DFT results

| compound | space group | case | functional | mean density of states in a window of roughly ±0.2 eV centred on E_F [states/eV per atom] |
|---|---|---|---|---|
| TiNi₂Si₆ | P-3m1 | (10-10) surface plane, 12.8 Å thick film | DFT-PBEsol | 0.377 |
| Nb₃MoRu | Cmcm | (001) surface plane, 9.0 Å thick film | DFT-PBEsol | 0.792 |
| La₃Al₄Ge₂ | C2/m | (010) surface plane, 6.5 Å thick film | v2-sregTM | 0.692 |
| Zr₆N₅ | C2/m | (110) surface plane, 13.9 Å thick film | DFT-HSE06 | 0.352 |